Computed values

We ran r2SCAN on an O atom (bonded to 1 In, 2 Ga and 1 Zn at 1.84 to 2.25 Å) in amorphous In-Ga-Zn oxide (In:Ga:Zn = 2:3:1) (defect-free, quenched sample 2) (remark: such values missed their lab check; a learned potential made the glass) and found that its quadrupole coupling C_Q of ¹⁷O is 3.01 MHz and its field-gradient asymmetry η is 0.46.
We ran HSE06 on r²SCAN geometries on an O atom (bonded to 2 Ga and 1 Zn at 1.84 to 2.07 Å) in reduced-density amorphous InGaZnO4 (ρ = 4.75 g cm⁻³) (defect-free, melt-quenched sample 8) (remark: such values missed their lab check; a learned potential made the glass) and found that its quadrupole coupling C_Q of ¹⁷O is 5.05 MHz.
When an O atom (bonded to 3 In and 1 Ga; 3.94 Å from the defect) at interstitial H (charge +1; as a hydroxyl; nearest metals Ga at 2.5 Å, Zn at 2.5 Å, Zn at 2.6 Å, Zn at 2.7 Å and In at 2.8 Å) in amorphous 1:1:4 indium-gallium-zinc oxide is calculated with r2SCAN (remark: such values missed their lab check; a learned potential made the glass), the quadrupole coupling C_Q of ¹⁷O is 2.11 MHz and the field-gradient asymmetry η is 0.64.
We ran LAK on r²SCAN geometries on an O atom (bonded to 2 In, 1 Ga and 1 Zn; 3.12 Å from the defect) at interstitial H (charge +1; as a hydroxyl; nearest metals In at 2.6 Å, In at 2.7 Å, Ga at 2.9 Å, In at 3.0 Å and Ga at 3.1 Å) in amorphous 3:1:2 indium-gallium-zinc oxide (remark: such values missed their lab check; a learned potential made the glass) and found that its quadrupole coupling C_Q of ¹⁷O is 1.44 MHz.